First-principles data

We ran vdW-DF-cx on ordered Ge₀.₅Sn₀.₅Se (space group Pma2) (remark: doubtful: it includes the strain energy of another functional's geometry) and found that its formation energy is -0.39 eV/atom.
We ran GW (G0W0 from PBEsol) on ordered Sn₀.₅Si₀.₅O₂ (space group Cmmm) and found that its computed lowest direct band-gap energy E_dir is 3.720 eV.